Computed values

Calculations on an O atom (bonded to 1 Ga and 3 Zn; 3.99 Å from the defect) at an O vacancy holding two H (charge +2; as one H on metal and a hydroxyl; the missing O was bonded to 2 In, 1 Ga and 1 Zn; nearest metals Ga at 1.9 Å, Zn at 2.1 Å, In at 2.3 Å, In at 2.5 Å and Zn at 3.3 Å) in a-InGaZnO4 cooled at a rate of 3 × 10¹² K/s with DFT (r2SCAN) (remark: not checked against measurements; a learned potential made the glass; without the cell's charged background, about 0.2 eV higher per unit of positive charge; with the core hole its sign may differ) yield an O 1s BE shift (initial state only) vs. mean O BE of the defect-free film of -0.36 eV and an initial-state O 1s core-level binding energy shift relative to the same atom in the defect-free structure of 0.04 eV.